First-principles data

PBEsol predicts that HfTa$_{2}$Mo (space group P4/mmm) has a Debye temperature Θ$_{D}$ from the average sound velocity of 214.2 K.

LDA (VWN) gives Sc$_{4}$RuIr$_{3}$ (space group Im$\bar{3}$m) an average DOS within approximately ±0.4 eV of the Fermi level of 0.328 states/eV per atom.

PBEsol gives Hf$_{4}$Ta$_{2}$Nb$_{2}$Si$_{3}$Ge (space group C2) (remark: doubtful: it relaxed to a cell whose proportions differ from the given one's by over 8%) an average DOS within approximately ±0.4 eV of the Fermi level of 0.485 states/eV per atom, a maximum zone-centre vibrational frequency of the computational cell of 369.1 cm⁻¹ and an enthalpy of mixing ΔH$_{mix}$ from the Immm end members Hf$_{2}$TaNbGe$_{2}$ and Hf$_{2}$TaNbSi$_{2}$ of -0.278 meV per atom.

HISS gives In3GaSbPAs2 (space group Cm) a volume per atom of 27 A^3/atom.

HSE06+D3(BJ) predicts that ZrOHI (space group R$\bar{3}$m) (pressure: 8 GPa) (remark: without LO-TO splitting) has a highest phonon wavenumber at q = 0 (without LO–TO splitting) of 1429 cm⁻¹.

LDA gives Hf$_{2}$SnS$_{3}$Se$_{3}$ (space group R3) a bulk modulus K of 41 GPa.

r2SCAN predicts that AgInGa4S4Se4 (space group P-42m) (+1.5% shear strain between [110] and [001]) has a lowest optical-branch frequency at the BZ center (negative for an imaginary mode) of 38.63 cm⁻¹.

r2SCAN gives HfZr2N (space group C2) a calculated density of 8.648 g/cm³, an average nearest-neighbor distance of 2.250 Å, an a-axis lattice constant of 5.609 Å, a unit-cell parameter b of 9.790 Å, a c-axis lattice parameter of 5.245 Å and a lattice parameter β (conventional cell) of 90.79 °.

HSE12s gives Pd$_{6}$Pt$_{2}$Ag (space group Immm) a volume per atom of 15 A^3/atom.

PBEsol predicts that HgSnS (space group Pmn2$_{1}$) has a calculated density of 7.323 g/cm³, an average nearest-neighbor distance of 2.830 Å, an a-axis lattice constant of 3.757 Å, a unit-cell parameter b of 7.469 Å, a c-axis lattice parameter of 5.678 Å and an average of the 3 shortest interatomic distances from the Sn site of 2.639 Å.

HSE06 gives In3Ga2P4Sb (space group Cm) a volume per atom of 25 A^3/atom.

PBEsol gives Ba$_{2}$TeCl$_{2}$ (space group P$\bar{3}$m1) a lowest optical-branch frequency at the BZ center (negative for an imaginary mode) of 62.74 cm⁻¹, a ⟨ε$_{∞}$⟩ of 4.184, an orientation-averaged phonon thermal conductivity at 300 K of 2.761 W/m-K, a 300 K lattice thermal conductivity (LTC) transverse to the c axis of 2.736 W/m-K, a κ$_{L}$,c(300 K) of 2.812 W/m-K and an orientation-averaged phonon thermal conductivity at 300 K for isotopically pure material of 2.782 W/m-K.